Simulation summary

harmonic transition-state theory on r2SCAN+rVV10//rev-vdW-DF2 run on bond scission in SiH3CH3* yielding SiH2CH3* + H* on Si-terminated NbSi2(10-12) after adsorption of an additional 13.7 Si atoms nm⁻², cell cross-section 1.53 nm^2 (remark: the same calculation in rev-vdW-DF2 missed its lab check on clean surfaces' barriers; the layer has a lower arrangement that the search missed) finished: log10 k_fwd (s⁻¹) at 200 °C = 5.6, log10 k_fwd (s⁻¹) at 300 °C = 6.6, log10 k_fwd (s⁻¹) at 400 °C = 7.4, log10 of the reverse rate constant in s⁻¹ at 300 °C, per site at unit coverages = -1.4, log10 of the fraction of gas-phase collisions with the surface that lead to reaction at 300 °C = -5.1
harmonic transition-state theory on optB88-vdW//rev-vdW-DF2 run on reaction WOF4* → WF4* + O* on Si-terminated tetragonal WSi2(112) precovered with 4.8 CH3 per nm², cell cross-section 1.24 nm^2 (remark: the same calculation in rev-vdW-DF2 missed its lab check on clean surfaces' barriers; the surface itself rearranges; the layer rearranges into a higher form than its reference, and a lower one may exist; a lower path may have been missed; DFT didn't follow the whole path; may be too fast, as any rise to the separated fragments isn't counted) finished: log10 k_fwd (s⁻¹) at 200 °C = -2.8, log10 k_fwd (s⁻¹) at 300 °C = -0.3, log10 k_fwd (s⁻¹) at 400 °C = 1.4, common logarithm of the reaction probability per surface collision from the gas phase at 300 °C, layer blocking not included = -12.1
harmonic transition-state theory on optB88-vdW//rev-vdW-DF2 run on elementary step Rh(acac)(CO)2(ads) → Rh(CO)2(ads) + acac(ads) on C2H5-precovered Rh(111) (5.1 C2H5/nm²), 1.57 nm² cell, acac: acetylacetonate (remark: the same calculation in rev-vdW-DF2 missed its lab check on clean surfaces' barriers; the barrier may be too high, as the path starts above the reactants' lowest state; a lower path may have been missed; may be too fast, as any rise to the separated fragments isn't counted) finished: log10 k_fwd (s⁻¹) at 200 °C = -12.3, log10 k_fwd (s⁻¹) at 300 °C = -8.1, log10 k_fwd (s⁻¹) at 400 °C = -5.1, common logarithm of the reaction probability per surface collision from the gas phase at 300 °C, layer blocking not included = -13.5
harmonic transition-state theory on rev-vdW-DF2 run on CH3CH2CH2* → CH3CH2CH* + H* on the Si-terminated Mo5Si3(110) surface (remark: this method missed its lab check on barriers; the barrier may be too low, as DFT didn't follow the whole path) finished: log10 k_fwd (s⁻¹) at 200 °C = 6.0, log10 k_fwd (s⁻¹) at 300 °C = 7.2, log10 k_fwd (s⁻¹) at 400 °C = 8.1, log10 of the reverse rate constant in s⁻¹ at 300 °C, per site at unit coverages = 6.0
harmonic transition-state theory on optB88-vdW//rev-vdW-DF2 run on reaction cyclo[CH2CH2CH2CHCH2CH2CHCH]* → cod* + H* on Al/Cu-terminated η2-CuAl(001) (axes b < c < a), cod: 1,5-cyclooctadiene (remark: the same calculation in rev-vdW-DF2 missed its lab check on barriers) finished: log10 k_fwd (s⁻¹) at 200 °C = -1.2, log10 k_fwd (s⁻¹) at 300 °C = 1.5, log10 k_fwd (s⁻¹) at 400 °C = 3.4, log10 of the reverse rate constant in s⁻¹ at 300 °C, per site at unit coverages = 2.7
harmonic transition-state theory on r2SCAN+rVV10//rev-vdW-DF2 run on reaction AlH3(N(CH3)3)* → AlH3* + N(CH3)3* on Al/Sc-terminated Al3Sc(111) precovered with 2.5 (MeCp) per nm², cell cross-section 2.03 nm^2 (remark: the same calculation in rev-vdW-DF2 missed its lab check on clean surfaces' barriers; the surface itself rearranges; the layer rearranges into a higher form than its reference, and a lower one may exist; it may split as it lands; may include a further rebuilding of the surface; may be too fast, as any rise to the separated fragments isn't counted) finished: log10 k_fwd (s⁻¹) at 200 °C = 6.8, log10 k_fwd (s⁻¹) at 300 °C = 7.7, log10 k_fwd (s⁻¹) at 400 °C = 8.4
harmonic transition-state theory on optB88-vdW//rev-vdW-DF2 run on reaction Ir(MeCp)(cod)* → Ir(cod)* + (MeCp)* on Ir(100), cod: 1,5-cyclooctadiene (remark: the same calculation in rev-vdW-DF2 missed its lab check on barriers; the path may rise further; only an estimate, as no saddle converged) finished: log10 k_fwd (s⁻¹) at 200 °C = 11.0, log10 k_fwd (s⁻¹) at 300 °C = 11.3, log10 k_fwd (s⁻¹) at 400 °C = 11.5, log10 of the reverse rate constant in s⁻¹ at 300 °C, per site at unit coverages = -23.6, log10 of the fraction of gas-phase collisions with the surface that lead to reaction at 300 °C = 0.0
harmonic transition-state theory on RPBE//rev-vdW-DF2 run on Hf(NH)Br3(a) → HfNBr3(a) + H(a) on HfN(100)-Hf/N finished: log10 k_fwd (s⁻¹) at 200 °C = -5.6, log10 k_fwd (s⁻¹) at 300 °C = -2.4, log10 k_fwd (s⁻¹) at 400 °C = -0.1, log10 of the reverse rate constant in s⁻¹ at 300 °C, per site at unit coverages = -1.1
harmonic transition-state theory on r2SCAN+rVV10//rev-vdW-DF2 run on reaction Ru(MeCp)2* → Ru(MeCp)* + (MeCp)* on Ru(0001) precovered with 7.5 NH per nm², cell cross-section 1.59 nm^2 (remark: the same calculation in rev-vdW-DF2 missed its lab check on clean surfaces' barriers; the layer has a lower arrangement that the search missed; DFT didn't follow the whole path; may be too fast, as any rise to the separated fragments isn't counted) finished: log10 k_fwd (s⁻¹) at 200 °C = -5.4, log10 k_fwd (s⁻¹) at 300 °C = -2.2, log10 k_fwd (s⁻¹) at 400 °C = 0.1, common logarithm of the reaction probability per surface collision from the gas phase at 300 °C, layer blocking not included = -9.5
harmonic transition-state theory on rev-vdW-DF2 run on reaction NiCl* + H* → Ni* + HCl* on Ni/Si-terminated NiSi(010) (axes b < a < c) (remark: this method missed its lab check on barriers; the surface itself rearranges) finished: log10(k_f/s⁻¹) at 200 °C, per site at unit coverages = -2.0, log10(k_f/s⁻¹) at 300 °C, per site at unit coverages = 0.7, log10(k_f/s⁻¹) at 400 °C, per site at unit coverages = 2.7, log10 of the reverse rate constant in s⁻¹ at 300 °C, per site at unit coverages = 11.4
harmonic transition-state theory on rev-vdW-DF2 run on CH3CH2I* decomposition to C2H5* and I* on the (110) face of molybdenum carrying 2.3 acetylacetonate groups per square nanometer, 1.75 nm² cell, acac: acetylacetonate (remark: this method missed its lab check on clean surfaces' barriers; the layer has a lower arrangement that the search missed) finished: log10 k_fwd (s⁻¹) at 200 °C = 6.4, log10 k_fwd (s⁻¹) at 300 °C = 7.6, log10 k_fwd (s⁻¹) at 400 °C = 8.4
harmonic transition-state theory on optB88-vdW//rev-vdW-DF2 run on reaction AlH3(N(CH3)3)* → AlH2(N(CH3)3)* + H* on Al-terminated RuAl(100) precovered with 5.6 Cl per nm², cell cross-section 1.07 nm^2 (remark: the same calculation in rev-vdW-DF2 missed its lab check on clean surfaces' barriers; the search may have missed a lower arrangement of the layer; may be too fast, as any rise to the separated fragments isn't counted) finished: log10 k_fwd (s⁻¹) at 200 °C = 5.6, log10 k_fwd (s⁻¹) at 300 °C = 6.8, log10 k_fwd (s⁻¹) at 400 °C = 7.7
harmonic transition-state theory on rev-vdW-DF2 run on reaction Ni(CH3C(O)CHC(CH2)O)(acac)* → Ni(acac)* + CH3C(O)CHC(CH2)O* on Al-terminated Ni2Al3(10-11), acac: acetylacetonate (remark: this method missed its lab check on barriers; the barrier may be far too high, as the path may not begin at the reactant's lowest pose) finished: log10 k_fwd (s⁻¹) at 200 °C = 3.5, log10 k_fwd (s⁻¹) at 300 °C = 5.2, log10 k_fwd (s⁻¹) at 400 °C = 6.4, log10 of the reverse rate constant in s⁻¹ at 300 °C, per site at unit coverages = -11.1
harmonic transition-state theory on optB88-vdW//rev-vdW-DF2 run on the reaction Co(CH2CHCH2)(CO)3* → Co(CH2CHCH)(CO)3* + H* on Si-terminated CoSi2(111) precovered with 5.4 CH3 per nm², 1.49 nm² cell (remark: the same calculation in rev-vdW-DF2 missed its lab check on clean surfaces' barriers; the surface itself rearranges; may be too fast, as any rise to the separated fragments isn't counted) finished: log10 k_fwd (s⁻¹) at 200 °C = -1.0, log10 k_fwd (s⁻¹) at 300 °C = 1.5, log10 k_fwd (s⁻¹) at 400 °C = 3.2
harmonic transition-state theory on RPBE//rev-vdW-DF2 run on Al(C2H5)F* → AlF* + C2H5* on D0₂₃ ZrAl3(110) (Al-terminated) finished: log10 k_fwd (s⁻¹) at 200 °C = 7.5, log10 k_fwd (s⁻¹) at 300 °C = 8.4, log10 k_fwd (s⁻¹) at 400 °C = 9.1, log10 of the reverse rate constant in s⁻¹ at 300 °C, per site at unit coverages = 11.3
harmonic transition-state theory on RPBE//rev-vdW-DF2 run on the reaction Al(N(CH3)2)2(acac)* → Al(N(CH3)2)2* + acac* on Al/Cu-terminated θ-CuAl2(101), acac: acetylacetonate (remark: the surface itself rearranges) finished: log10 k_fwd (s⁻¹) at 200 °C = 5.4, log10 k_fwd (s⁻¹) at 300 °C = 6.8, log10 k_fwd (s⁻¹) at 400 °C = 7.8, log10 of the reverse rate constant in s⁻¹ at 300 °C, per site at unit coverages = 10.1, log10 of the fraction of gas-phase collisions with the surface that lead to reaction at 300 °C = -12.2
harmonic transition-state theory on optB88-vdW//rev-vdW-DF2 run on splitting of Ir(CO)* into Ir* and CO* on Si-terminated IrSi(011), indexed with b < a < c, precovered by 15.3 Si per square nanometre, cell cross-section 1.57 nm^2 (remark: the same calculation in rev-vdW-DF2 missed its lab check on clean surfaces' barriers; the surface itself rearranges; the layer rearranges into a lower form than its reference; an adsorbed state may be short-lived; the barrier may be far too high, as the path may not begin at the reactant's lowest pose; the layer is metastable; only an estimate, as no saddle converged) finished: log10 k_fwd (s⁻¹) at 200 °C = 6.0, log10 k_fwd (s⁻¹) at 300 °C = 7.2, log10 k_fwd (s⁻¹) at 400 °C = 8.0
harmonic transition-state theory on r2SCAN+rVV10//rev-vdW-DF2 run on dissociation of adsorbed AlCl3 into adsorbed AlCl2 and Cl on CH2CHCH2-precovered Al/Ni-terminated NiAl(110) (3.2 CH2CHCH2/nm²), cell cross-section 0.94 nm^2 (remark: the same calculation in rev-vdW-DF2 missed its lab check on clean surfaces' barriers; the surface itself rearranges; may be too fast, as any rise to the separated fragments isn't counted) finished: log10 k_fwd (s⁻¹) at 200 °C = 5.8, log10 k_fwd (s⁻¹) at 300 °C = 7.0, log10 k_fwd (s⁻¹) at 400 °C = 7.8
harmonic transition-state theory on optB88-vdW//rev-vdW-DF2 run on the reaction cyclo[CH(SiCl2)CHCHCHCH]* → (Cp)* + SiCl2* on Si/Ti-terminated C54-TiSi2(131) (axes a < b < c) (remark: the same calculation in rev-vdW-DF2 missed its lab check on barriers) finished: log10 k_fwd (s⁻¹) at 200 °C = 5.8, log10 k_fwd (s⁻¹) at 300 °C = 7.2, log10 k_fwd (s⁻¹) at 400 °C = 8.1, log10 of the reverse rate constant in s⁻¹ at 300 °C, per site at unit coverages = -4.1
harmonic transition-state theory on RPBE//rev-vdW-DF2 run on the reaction (Cp)* → cyclo[CCHCHCHCH]* + H* on Mo/N-terminated β-Mo2N(001) finished: log10 k_fwd (s⁻¹) at 200 °C = 7.7, log10 k_fwd (s⁻¹) at 300 °C = 8.7, log10 k_fwd (s⁻¹) at 400 °C = 9.4, log10 of the reverse rate constant in s⁻¹ at 300 °C, per site at unit coverages = 6.2
harmonic transition-state theory on r2SCAN+rVV10//rev-vdW-DF2 run on the reaction CO* → C* + O* on Al/Co-terminated CoAl(110) precovered with 6.6 CO per nm², 0.91 nm² cell (remark: the same calculation in rev-vdW-DF2 missed its lab check on clean surfaces' barriers; the layer rearranges into a higher form than its reference, and a lower one may exist; the slab's lower magnetic state isn't used) finished: log10 k_fwd (s⁻¹) at 200 °C = -5.5, log10 k_fwd (s⁻¹) at 300 °C = -2.5, log10 k_fwd (s⁻¹) at 400 °C = -0.3
harmonic transition-state theory on r2SCAN+rVV10//rev-vdW-DF2 run on PF3* → PF2* + F* on the Mo/Si-terminated (110) surface of tetragonal MoSi2 (remark: the same calculation in rev-vdW-DF2 missed its lab check on barriers) finished: log10 k_fwd (s⁻¹) at 200 °C = 3.4, log10 k_fwd (s⁻¹) at 300 °C = 5.0, log10 k_fwd (s⁻¹) at 400 °C = 6.1, log10 of the reverse rate constant in s⁻¹ at 300 °C, per site at unit coverages = 8.0, log10 of the fraction of gas-phase collisions with the surface that lead to reaction at 300 °C = 0.0
harmonic transition-state theory on r2SCAN+rVV10//rev-vdW-DF2 run on surface reaction CH3CH2O_ads → CH3CHO_ads + H_ads on single-crystal Ni(111) (remark: the same calculation in rev-vdW-DF2 missed its lab check on barriers) finished: log10 k_fwd (s⁻¹) at 200 °C = 4.4, log10 k_fwd (s⁻¹) at 300 °C = 5.9, log10 k_fwd (s⁻¹) at 400 °C = 7.0, log10 of the reverse rate constant in s⁻¹ at 300 °C, per site at unit coverages = 8.1
harmonic transition-state theory on rev-vdW-DF2 run on reaction Ta(CH3O)N* + H* → TaN* + CH3OH* on N-terminated ε-TaN(10-11) (remark: this method missed its lab check on barriers; a much lower path may exist) finished: log10(k_f/s⁻¹) at 200 °C, per site at unit coverages = -20.2, log10(k_f/s⁻¹) at 300 °C, per site at unit coverages = -14.6, log10(k_f/s⁻¹) at 400 °C, per site at unit coverages = -10.6, log10 of the reverse rate constant in s⁻¹ at 300 °C, per site at unit coverages = 3.8
harmonic transition-state theory on RPBE//rev-vdW-DF2 run on Si-terminated HfSi(210) (axes b < c < a) step HfBr* + H* → Hf* + HBr* (remark: no saddle, and the path may rise further) finished: log10(k_f/s⁻¹) at 200 °C, per site at unit coverages = -11.8, log10(k_f/s⁻¹) at 300 °C, per site at unit coverages = -7.3, log10(k_f/s⁻¹) at 400 °C, per site at unit coverages = -4.0, log10 of the reverse rate constant in s⁻¹ at 300 °C, per site at unit coverages = 12.7
harmonic transition-state theory on optB88-vdW//rev-vdW-DF2 run on reaction H2* + F* → HF* + H* on Ru/Si-terminated CsCl-type RuSi(110) precovered with 15.4 F per nm², cell cross-section 0.97 nm^2 (remark: the same calculation in rev-vdW-DF2 missed its lab check on clean surfaces' barriers; the surface itself rearranges; the layer rearranges into a lower form than its reference; an adsorbed state may be short-lived; the layer has a lower arrangement that the search missed; the search may have missed a lower arrangement of the layer; may include a further rebuilding of the surface; the layer is metastable) finished: log10(k_f/s⁻¹) at 200 °C, per site at unit coverages = 10.5, log10(k_f/s⁻¹) at 300 °C, per site at unit coverages = 10.9, log10(k_f/s⁻¹) at 400 °C, per site at unit coverages = 11.2, log10 of the reverse rate constant in s⁻¹ at 300 °C, per site at unit coverages = 3.3
harmonic transition-state theory on optB88-vdW//rev-vdW-DF2 run on the reaction Ni(CH2CHCH2)2* → Ni(CH2CHCH2)(CH2CCH2)* + H* on Ni-terminated δ-Ni2Si(100) (axes b < a < c) precovered with 2.9 N(CH3)2 per nm², 1.05 nm² cell (remark: the same calculation in rev-vdW-DF2 missed its lab check on clean surfaces' barriers; the layer rearranges into a higher form than its reference, and a lower one may exist; an adsorbed state may be short-lived; may be too fast, as any rise to the separated fragments isn't counted) finished: log10 k_fwd (s⁻¹) at 200 °C = 4.0, log10 k_fwd (s⁻¹) at 300 °C = 5.6, log10 k_fwd (s⁻¹) at 400 °C = 6.8
harmonic transition-state theory on r2SCAN+rVV10//rev-vdW-DF2 run on reaction TiCpCl3* + H* → TiCl3* + CpH* on Si/Ti-terminated Ti5Si3(0001) (remark: the same calculation in rev-vdW-DF2 missed its lab check on barriers; run without spin, with rev-vdW-DF2's change with spin added; the program warned about an electronic state; a much lower path may exist; DFT didn't follow the whole path) finished: log10(k_f/s⁻¹) at 200 °C, per site at unit coverages = -16.1, log10(k_f/s⁻¹) at 300 °C, per site at unit coverages = -10.9, log10(k_f/s⁻¹) at 400 °C, per site at unit coverages = -7.3, log10 of the reverse rate constant in s⁻¹ at 300 °C, per site at unit coverages = -14.6
harmonic transition-state theory on RPBE//rev-vdW-DF2 run on dissociation of adsorbed CH3I into adsorbed CH3 and adsorbed I on the Si-terminated (021) surface of ZrSi2 (c < a < b setting) finished: log10 k_fwd (s⁻¹) at 200 °C = 3.7, log10 k_fwd (s⁻¹) at 300 °C = 5.3, log10 k_fwd (s⁻¹) at 400 °C = 6.4, log10 of the reverse rate constant in s⁻¹ at 300 °C, per site at unit coverages = -11.0, log10 of the fraction of gas-phase collisions with the surface that lead to reaction at 300 °C = -9.4
harmonic transition-state theory on rev-vdW-DF2 run on reaction CoCp(CO)2* → CoCp(CO)* + CO* on Co/Si-terminated CoSi(100) precovered with 2.6 N(CH3)2 per nm², cell cross-section 1.56 nm^2 (remark: this method missed its lab check on clean surfaces' barriers; an adsorbed state may be short-lived; no saddle, as the path falls straight to the products; may be too fast, as any rise to the separated fragments isn't counted) finished: log10 k_fwd (s⁻¹) at 200 °C = 11.5, log10 k_fwd (s⁻¹) at 300 °C = 11.9, log10 k_fwd (s⁻¹) at 400 °C = 12.1